* Co5 Cu1 (Cmmm, #65): MACE-MPA-0 (machine-learned potential) formation energy 0.1 eV per atom
* Al1 Fe1 Mn2 (Fm$\bar{3}$m, #225): PBEsol (remark: not the ground state) formation energy 0.0 eV per atom
* K1 Li1 Nb2 O6 (Amm2, #38): MS0 formation energy -2.7 eV per atom
* Pt3 S3 Se5 Sn1 (Pm, #6): LDA (remark: doubtful: it includes the strain energy of another functional's geometry) formation energy -0.4 eV per atom
* Ba4 Ga3 Ge1 (Pmm2, #25): WC (remark: doubtful: it includes the strain energy of another functional's geometry) formation energy -0.5 eV per atom
* ordered Sc$_{0.6}$Al$_{0.4}$N (I$\bar{4}$m2, #119): r2SCAN formation energy -1.7 eV per atom
* Mg1 O16 W4 Zn3 (C2, #5): r2SCAN formation energy -2.3 eV per atom
* Eu3Sn2Se2Te3 (C2/m): PBEsol formation energy -1.2 eV per atom